Calculated properties

With r2SCAN on r2SCAN+rVV10 geometries, we obtain for a C atom (in CH3; bonded to 3 H, and to 3 Mo of the surface) of the adsorbed product of the step OMe* → O* + CH3* (earlier: OMe is adsorbed alone) on pristine molybdenum (110) substrate (coverage 0.89 per nm²) (remark: the product may have lower forms) a Bader charge of C (ground state) of -0.49 e, a Bader charge of C (with the core hole, counting its charge) of -1.26 e and an adsorbate's gain of Bader electrons with the core hole (which overstates the charge transfer) of 0.60.
Calculations on an O atom (bonded to 3 In and 1 Ga; 2.88 Å from the defect) at interstitial H (charge -1; as a hydroxyl; nearest metals Ga at 2.5 Å, In at 2.6 Å, In at 2.9 Å, Ga at 2.9 Å and In at 3.0 Å) in low-density a-InGaZnO4 (ρ = 5.24 g/cm³) with r2SCAN (remark: such values missed their lab check; a learned potential made the glass; metals trap two of the electrons, and in HSE06 such forms are almost never as stable as charge +1; includes a lasting rearrangement of the glass; the sign means little, as η is near 1) yield a quadrupole coupling C_Q of ¹⁷O of -2.28 MHz and a field-gradient asymmetry η of 0.95.
With LDA, we obtain for wurtzite AlN with In on 4.17% of the cation sites and Lu on 4.17% of the cation sites (stress-free, one quasi-random Al44In2Lu2N48 cell) a longitudinal sound speed along c at open circuit of 9.66 km/s.
With r2SCAN + a Boltzmann size-effect model, we obtain for SrNi2Ge (P63/mmc) ((0001) top surface, current in that plane and perpendicular to [11-20], single crystal with fully diffuse surfaces) (remark: not checked against measurements; its bulk resistivity comes from a calculation that missed its lab check) a thin-film resistivity at 295 K (5 nm thick) of 10.1 μΩ cm, a thin-film resistivity at 295 K (10 nm thick) of 9.01 μΩ cm and a thin-film resistivity at 295 K (20 nm thick) of 8.39 μΩ cm.
With ωB97M-V//ωB97X-D3(BJ), we obtain for the reaction SiH2Cl2⁺(g) → SiH2Cl(g) + Cl⁺(g) (remark: not checked against measurements) a dissociation energy at 0 K of 6.54 eV.
With transition-state theory on r2SCAN+rVV10, we obtain for the reaction MoCl5 → MoCl4* + Cl* at a full inhibitor layer of acetylacetone (enol) (bound by Hacac + OH* → C5H7O2* + H2O; 3.3 per nm²), less one molecule per cell, on OH-terminated amorphous HfO2 (6.7 OH nm⁻²) (1.19 nm² cell, gas at 10 Pa) (remark: not checked against measurements; from a constrained structure, not a true saddle; one patch of a glass that a learned potential made; other bonds change too; the product can fall back, so it assumes a further step that takes 1 s; the top may be a constrained point on the way into the layer; with estimated vibrations) a log10 of the net rate per site in s⁻¹, ignoring competing reactions (250 °C) of 1.3, a log10 of the net rate per site in s⁻¹, ignoring competing reactions (400 °C) of -0.6 and a log10 of the net rate per site in s⁻¹, ignoring competing reactions (550 °C) of -3.0.
Calculations on cyclo[CCCHCHCHCH](ads) + O(ads) → cyclo[CCCCHCHCH](ads) + OH(ads) on Rh(211) with optB88-vdW//rev-vdW-DF2 (remark: not checked against measurements) yield a reaction energy (each species adsorbed separately) of 0.13 eV.
Calculations on a Ga atom (bonded to 4 O; 3.25 Å from the defect) at interstitial H (charge -1; as H on metal; nearest metals Zn at 1.7 Å, Zn at 1.9 Å, Ga at 2.4 Å, Ga at 3.2 Å and Zn at 3.3 Å) in amorphous gallium zinc oxide with an atomic Ga:Zn ratio of 1:1 with HSE06 on r2SCAN geometries (remark: such values missed their lab check; a learned potential made the glass; usually not the lowest form at this charge) yield a quadrupole coupling C_Q of ⁷¹Ga of 22.7 MHz.
Calculations on the gas-phase dissociation SbCl2(OMe) → SbCl(OMe) + Cl with ωB97M-V//ωB97X-D3(BJ) (remark: not checked against measurements) yield a bond dissociation energy at 0 K of 3.55 eV.
With r2SCAN+rVV10, we obtain for SiH4 adsorbed on α-quartz SiO2(10-10) with 7.6 vicinal silanols per nm² (coverage 0.76 per nm², intact) a deformation energy of the surface of 0.00 eV, a deformation energy of the adsorbate of 0.00 eV, an interaction energy of the deformed adsorbate and surface of -0.22 eV, a nonlocal dispersion term of the adsorption energy of -0.13 eV, a zero-point energy change on adsorption of 0.04 eV and a highest harmonic wavenumber of the adsorbate of 2245 cm-1.
With ωB97X-D3(BJ), we obtain for gaseous AcOMe⁺ (doublet, cation of: methyl acetate) a shortest C-H bond length of 1.085 Å, a longest C-H bond length of 1.094 Å, a shortest C-O bond length of 1.264 Å, a longest C-O bond length of 1.485 Å and a C-C bond length of 1.495 Å.
With r2SCAN molecular dynamics, we obtain for the recoil ejection of Cl from the surface of initially clean TiN(100) surface with Cl added to a coverage of 8.4 × 10¹⁴ cm⁻² (kick along the outward normal to the Cl atom, which has 1 Cl-Ti bond to the surface and is outermost, 0.71 nm² cell at 0 K, one trajectory after a recoil of 3.678 eV) a greatest force pulling the Cl back of 2.31 eV/Å, a rise of the Cl at the greatest force of 0.49 Å, an angle of its flight from the normal (as the Cl comes clear) of 0 degrees, a kinetic energy of its lateral motion (as the Cl comes clear) of 0.00 eV, a kinetic energy of the slab (as the Cl comes clear) of 0.58 eV and a largest displacement in the slab (as the Cl comes clear) of 0.26 Å.